DFT results

Sn at the (11-21)[1-100] symmetric tilt grain boundary in hcp Ru, substituting for Ru, 2.39 solute atoms per nm² / DFT (r2SCAN) / smallest distance between an tin atom and any ruthenium atom: 2.59 Å / Bader-analysis charge state of the tin solute (negative = electrons gained): 0.64 e / solute-induced expansion normal to the boundary (relative to the clean boundary): 0.07 Å
B4C (boron carbide) (Cm), Na in an interstitial position (Na_{i}) / DFT (r2SCAN) / nearest-neighbor Na-C distance (charge state +1): 1.91 Å
amorphous SiO2 with 4.1 OH/nm², RuO4 adsorbed on a full inhibitor layer of (dimethylamino)trimethylsilane (bound by SiMe3(NMe2) + H* → SiC3H9* + C2H7N; 2.8 per nm²), 1.45 nm² cell, gas at 10 Pa / transition-state theory on HSE06-D3(BJ)//r²SCAN+rVV10 (remark: not checked against measurements; one patch of a glass that a learned potential made; the slab has a lower form; with estimated vibrations) / log₁₀ of the equilibrium fractional surface coverage of the undissociated molecule at 250 °C, reactions excluded: -8.4
cubic gallium(III) phosphide, vacancy on P's site, charge +1 / hybrid DFT (HSE06) (remark: a lower structure may have been missed; this charge state may not be the stable one) / vacancy–Ga distance (2 nearest Ga atoms): 2.06 Å / vacancy–Ga distance (3rd to 4th nearest Ga atoms): 2.69 Å